First-principles data

PET-OMat-S (machine-learned potential) run on TaTiSi (P-62m) finished: bulk modulus B = 173 GPa
SevenNet-l3i5+D3(BJ) (machine-learned potential) run on MgCdBe2S4 (P3m1) finished: bulk modulus B = 76 GPa
r²SCAN run on Pd5PbGe (P4/mmm) finished: bulk modulus B = 150 GPa
LDA run on MgCdTe2 (P4/mmm) finished: bulk modulus B = 58 GPa
GGA-PBEsol run on lithium hexafluorostannate (Li2SnF6) (P-31m), constrained to the Li2PbF6 lattice finished: bulk modulus B = 45 GPa
MACE-MPA-0 (machine-learned potential) run on zinc titanium nitride (ZnTiN2) (I-42d) finished: bulk modulus B = 150 GPa
PET-OMat-S (machine-learned potential) run on LaCuSTe (R-3m) finished: bulk modulus B = 57 GPa
r²SCAN run on MnIr4Ge6 (I-42m), constrained to the MnCo4Ge6 lattice finished: bulk modulus B = 367 GPa
SevenNet-l3i5 (machine-learned potential) run on CaRhN (P42/mmc) finished: bulk modulus B = 93 GPa
GGA-PBEsol run on Zr2V3Mo2 (R-3m) finished: bulk modulus B = 172 GPa
PET-OMat-S (machine-learned potential) run on Ti2MoN3 (Immm) finished: bulk modulus B = 278 GPa
HSE06+D3(BJ) run on NbSnS2Se2 (C2/m) finished: bulk modulus B = 45 GPa
MACE-MPA-0 (machine-learned potential) run on Pt5Ge (C2/m) finished: bulk modulus B = 217 GPa
MACE-MPA-0 (machine-learned potential) run on HfVO4 (I4_1md) finished: bulk modulus B = 198 GPa
MACE-MPA-0 (machine-learned potential) run on PtAg3 (Pm-3m) finished: bulk modulus B = 114 GPa
SevenNet-l3i5 (machine-learned potential) run on Nb3WPt8 (Immm) finished: bulk modulus B = 236 GPa
PET-MAD-S 1.6 (machine-learned potential) run on Hf3Pd2Sn3 (P-62m) finished: bulk modulus B = 112 GPa
PET-MAD-S 1.6 (machine-learned potential) run on Pt4Cu2InGa (P4/mmm) finished: bulk modulus B = 172 GPa
GGA-PBEsol run on InAg2Sn4 (C2/m) finished: bulk modulus B = 60 GPa
PET-MAD-S 1.6 (machine-learned potential) run on CsIBr6 (R-3) finished: bulk modulus B = 10 GPa
MACE-MPA-0 (machine-learned potential) run on Pt2GeSi2 (P63/mmc) finished: bulk modulus B = 156 GPa
r²SCAN+D3(BJ) run on TaSe2 (R3m), at 6 GPa finished: bulk modulus B = 87 GPa; vs experiment: TaSe2 (phase not stated) at ambient pressure: bulk modulus 44 GPa
PET-OMat-S (machine-learned potential) run on Rb2Sc2Bi2Se (I4/mmm) finished: bulk modulus B = 23 GPa
GGA-PBEsol run on MgZrCoRh (P-42m) finished: bulk modulus B = 149 GPa
MACE-MPA-0 (machine-learned potential) run on Ir3AgCu2Al2 (Pmmm) finished: bulk modulus B = 204 GPa
GGA-PBEsol run on Sc2PdSb3 (P-4m2) finished: bulk modulus B = 88 GPa
MACE-MPA-0+D3(BJ) (machine-learned potential) run on Li2TiBr6 (P-31m), constrained to the Li2HfBr6 lattice finished: bulk modulus B = 13 GPa
GGA-PBEsol run on HgCdTe2 (P6_3mc) finished: bulk modulus B = 41 GPa
SevenNet-l3i5 (machine-learned potential) run on Fe2Ag3Ge (P63/mmc) finished: bulk modulus B = 70 GPa
PET-OMat-S (machine-learned potential) run on magnesium indium selenide (MgIn2Se4) (P-42m) finished: bulk modulus B = 29 GPa
HSE run on SrMnSb (P4/nmm), under 4.5 GPa finished: bulk modulus B = 63 GPa
GGA-PBEsol run on Rb2CaMgSb2 (P-4m2) finished: bulk modulus B = 21 GPa